transition-state theory on r2SCAN+rVV10 gives the reaction HfCp(NMe2)3 → C11H22HfN3* + H* (by C-H scission; HfCp(NMe2)3 = (cyclopentadienyl)tris(dimethylamido)hafnium) at a full inhibitor layer of hexanethiol (bound by HexSH → C6H13S* + ½ H2; 5.7 per nm²), less one molecule per cell, on bare Ru(0001) surface (1.57 nm² supercell, gas pressure 10 Pa) (remark: not checked against measurements; from a constrained structure, not a true saddle; with estimated vibrations) a Arrhenius activation energy of the reaction from the adsorbed state (250 °C) of 4.59 eV, a log10 of the prefactor of the reaction from the adsorbed state in s⁻¹ (250 °C) of 8.4, a log10 of the rate constant of the reaction from the adsorbed state in s⁻¹ (250 °C) of -35.9 and a log10 of the reaction probability per collision (250 °C) of -49.1.

r2SCAN+rVV10 predicts that the reaction Si-O + H2O → Si-OH + H-O of one molecule with one Si-O bond in a-SiOCN containing 11 at.% H (Si40O40N18C10H14 cell) (at one 1.67 Å bond picked for a low product, with the attacked Si bonded to 3 O and 1 C, and the leaving O to 2 Si at an angle of 172° to the bond, in the product) (remark: the glass is a bond-switching model) has a distance from the attacked Si to the leaving O of 3.54 Å, a distance from the attacked Si to the molecule's O of 1.62 Å, a distance from the molecule's O to the transferred H of 1.67 Å and a distance from the leaving O to the transferred H of 0.98 Å.

HSE06 on r2SCAN geometries predicts that an O atom (bonded to 2 Ga and 1 Zn; 2.96 Å from the defect) at an O vacancy holding one H (charge -1; as H on metal; the missing O was bonded to 3 Ga; nearest metals Ga at 1.9 Å, Ga at 1.9 Å, Ga at 2.3 Å, Zn at 3.2 Å and Ga at 3.3 Å) in amorphous Ga-Zn oxide (Ga:Zn = 2:1) (remark: such values missed their lab check; a learned potential made the glass; metals trap two of the electrons, and in HSE06 such forms are almost never as stable as charge +1) has a quadrupole coupling C_Q of ¹⁷O of 6.15 MHz.

rev-vdW-DF2 on r2SCAN+rVV10 geometries predicts that Co adatom on a free-standing 1H-WSe2 monolayer with a nearest-neighbour Se divacancy in the top layer (remark: not checked against measurements; assumes that the spin changes freely) has a barrier to pass through the sheet from where it lands (from above) of 3.27 eV and a barrier to pass through the sheet from where it lands (from below) of 1.23 eV.

r2SCAN+rVV10 predicts that HF adsorbed on hydroxylated tetragonal SrTiO3(001), SrO-ended, with 3.3 OH that bridge two Sr and 3.3 lattice OH per nm² (coverage 0.83 per nm², reacted: split into F (on Sr) and H (on O), 1 F-H bond opened) (remark: the real surface's reconstruction is left out; the surface is metastable, as it has a lower form) has a shortest bond from adsorbate F to surface Sr of 2.36 Å, a shortest bond from adsorbate H to surface O of 0.98 Å and a shortest hydrogen bond (O-H···F, from the surface's H to the acceptor) of 1.63 Å.

ωB97M-V/SMD//B3LYP-D4 gives the aqueous cleavage of the Y-O bond of YCl2(H2O)-OY(OH)2(H2O) (a cluster model of Y2O3) by HCl (3 further explicit waters, etchant at 1 mol/L, its parts already together, a path on which the metal first binds the new group) (remark: this method missed its lab check; includes the metal's uptake of water; the metal may hold too few waters; forms with a further bridge, which can be much lower, were left out) an electronic energy of the reactant complex relative to the separated reactants of -221.1 kJ/mol, an electronic energy of the first transition state relative to the separated reactants (Y-Cl forms) of -201.4 kJ/mol, an electronic energy of the first intermediate relative to the separated reactants (with the bond whole and a new group other than water on the metal) of -230.0 kJ/mol, an electronic energy of the second transition state relative to the separated reactants (2 H transfers) of -154.5 kJ/mol, an electronic energy of the second intermediate relative to the separated reactants (with the bond whole and a new group other than water on the metal) of -173.7 kJ/mol and an electronic energy of the third transition state relative to the separated reactants (Y-O breaks) of -159.0 kJ/mol.

optB88-vdW on rev-vdW-DF2 geometries predicts that an ordered monolayer of the thiol C11H24S (R-SH → RS* + H*, R = undecyl, H* on a surface anion) on bare (-111)-oriented monoclinic HfO2 surface (remark: not checked against measurements; a small difference, which magnifies errors; at one density or more, protons moved, so the layer isn't quite the equation's product) has a reaction energy per added molecule (on going from 2.29 to 4.58 per nm², negative if favourable) of -2.1 eV.

r2SCAN meta-GGA predicts that the Σ3(55-1)/(117)[1-10] asymmetric tilt GB in diamond cubic Si (remark: from thin grains and few k-points, so it can be tenths of an eV off; may depend on the cell's size) has a calculated band gap of 0.33 eV.

RPBE//rev-vdW-DF2 predicts that the reaction Ti(N(CH3)2)3* → Ti(N(CH3)2)2* + N(CH3)2* on Si-terminated C54-TiSi2(111) (remark: this method puts whole depositions too far uphill) has a reaction energy (each species adsorbed separately) of -0.34 eV.

r2SCAN meta-GGA predicts that C-vacancy-assisted migration of C-site Ga in diamond (C) (path: the lowest for long-range travel, charge -2) (remark: depends on the cell's size; this method missed its lab check) has a migration volume (positive if pressure raises the barrier) of 5.4 Å³, a slope of the migration barrier with tensile biaxial strain in the (001) plane (minimum over orientations) of -469 meV/%, a slope of the migration barrier with tensile biaxial strain in the (001) plane (maximum over orientations) of 130 meV/%, a slope of the migration barrier with tensile strain under uniaxial stress along [110] (minimum over orientations) of -231 meV/% and a slope of the migration barrier with tensile strain under uniaxial stress along [110] (maximum over orientations) of 250 meV/%.

LAK on r2SCAN geometries gives the O atom (of those within 4 Å) whose 1s level changes most at interstitial H (charge -1) in amorphous indium gallium zinc oxide with an atomic ratio of In:Ga:Zn = 1:3:2 (remark: such values missed their lab check; a learned potential made the glass; some sites aren't minima in HSE06; some sites include a lasting rearrangement of the glass; most sites probably have a lower form) a size of the quadrupole coupling C_Q of ¹⁷O (mean over 20 sites) of 3.93 MHz, a size of the quadrupole coupling C_Q of ¹⁷O (lowest of 20 sites) of 1.78 MHz, a size of the quadrupole coupling C_Q of ¹⁷O (highest of 20 sites) of 6.11 MHz, a scatter (1σ) of the size of the quadrupole coupling C_Q of ¹⁷O (over 20 sites) of 1.29 MHz, a size of the quadrupole coupling C_Q of ¹⁷O (mean over the 7 sites where it's bonded to 2 Ga and 1 Zn) of 5.07 MHz and a size of the quadrupole coupling C_Q of ¹⁷O (mean over the 4 sites where it's bonded to 1 In, 1 Ga and 1 Zn) of 4.04 MHz.

HSE06 (relaxed in HSE06) gives interstitial oxygen in amorphous indium gallium zinc oxide (In:Ga:Zn = 1:4:1) (site average) (remark: a learned potential made the glass; not checked against measurements, and a related check on crystals missed; the RPA puts such levels lower in energy) a transition level below conduction band (0/-2) of 1.30 eV.